At the PBEsol level, Pb2CGe (R3m) shows a lattice constant a of 4.047 Å and a lattice constant c of 20.96 Å.

At the PBE level, rhombohedral yttrium lutetium oxide (YLuO3) (R3c) (remark: doubtful: it includes the strain energy of another functional's geometry) shows an energy of mixing from Y2O3 and Lu2O3 in the R-3c structure of -2.583 meV/atom.